Simulation summary

r2SCAN+rVV10 predicts that C$_{32}$H$_{26}$N$_2$O$_2$S$_4$ (P$\bar{1}$) has a Pugh's ratio B/G of 2.41, a speed of sound (longitudinal) of 3.47 km/s, a shear-wave speed c$_s$ of 1.80 km/s, an average speed of sound of 2.01 km/s, a θ$_D$ of 278 K and a minimum lattice thermal conductivity of 0.85 W/m-K. HSE06 gives Cl$_6$PdRa (R$\bar{3}$m) a calculated direct band gap of 1.79 eV, a bandgap calculated with spin–orbit coupling (SOC) of 1.78 eV and a calculated SOC-corrected minimum direct gap of 1.78 eV. r2SCAN+rVV10 gives Ba$_4$In$_2$S$_5$Se$_2$ (P4/mbm) an ab-plane hole mass of 1.1 m₀ and a c-axis hole mass m$_h$,c of 11 m₀. r2SCAN predicts that AgPu2O8 (C2/m) has a formation enthalpy of -1.8 eV/atom.